Computed values

formula; system; functional; remark; ¹¹⁵In quadrupole coupling C_Q (eQV_zz/h) [MHz]
amorphous InGaZnO4 (cooled at 270 K/ps); "In atom (bonded to 5 O; to 6 O without the defect; 3.61 Å from the defect) at interstitial H (charge -1; as a hydroxyl; nearest metals Zn at 2.4 Å, Ga at 2.4 Å, Ga at 2.5 Å, In at 2.7 Å and Zn at 2.7 Å)"; LAK on r²SCAN geometries; "such values missed their lab check, which had only other elements; a learned potential made the glass; the structure isn't a minimum in HSE06; it may ionize in a larger cell; metals trap two of the electrons, and in HSE06 such forms are almost never as stable as charge +1; the sign means little, as η is near 1"; 245